Computed values

ZnIn2GeN4 [I-42m] by a search for surface states (r²SCAN) (remark: may differ on a face or cut of like energy) -> theoretical reach of empty surface states into the gap 0.00 eV, theoretical reach of filled surface states into the gap 0.12 eV, theoretical part of the gap that surface states fill 0.12 eV
GaGeO₃ [P3̄1m] by a search for surface states (r²SCAN) (remark: may differ on a face or cut of like energy) -> theoretical reach of empty surface states into the gap 0.10 eV, theoretical reach of filled surface states into the gap 0.12 eV, theoretical part of the gap that surface states fill 0.22 eV
Ag₂Al₂Se₃S [C2] by a search for surface states (r²SCAN+rVV10) (remark: may differ on a face or cut of like energy) -> theoretical reach of empty surface states into the gap 0.00 eV, theoretical reach of filled surface states into the gap 0.21 eV, theoretical part of the gap that surface states fill 0.21 eV
Ga₃BN₄ [Cm] by a search for surface states (r²SCAN) -> theoretical reach of empty surface states into the gap 0.46 eV, theoretical reach of filled surface states into the gap 0.00 eV, theoretical part of the gap that surface states fill 0.46 eV